Calculated properties

## short-circuited TiN(111)/Hf0.5Zr0.5O2(001)/TiN(111) capacitor with a polar Pca2_1 film and Ti-terminated electrodes, 8 cation planes thick, ordered alloy, rock-salt TiN strained to fit the film, abrupt single-domain model, polarization counted from cubic fluorite, with Ta in place of all the outermost cations and 1/2 O added for each outermost cation at its top interface, polarized toward the top interface, at the interface that the polarization points away from
r²SCAN+rVV10 results
remark: not checked against measurements
number of contacts per unit area between film O and electrode Ti atoms: 22.7 per nm²
shortest distance from a film oxygen atom to an electrode titanium atom: 2.07 angstrom
mean contact distance between the film's oxygen and the electrode's titanium atoms: 2.16 angstrom
number of contacts per unit area between film Zr and electrode Ti atoms: 12.6 per nm²
shortest distance from a film zirconium atom to an electrode titanium atom: 2.91 angstrom
mean contact distance between the film's zirconium and the electrode's titanium atoms: 3.42 angstrom